Compound & Symmetry & Theory & Saturation magnetisation μ_0M_s [T] & Spin polarization ratio at the Fermi level [%] \\
\hline
V$_3$WFe$_2$ & P4/mmm & r2SCAN & 0.23 & 30 \\